Compound	Space group	System	Theory	Work function [eV]
YIrBi	P-62m	(10-10) surface, 19.7 Å film	vdW-DF-cx	2.8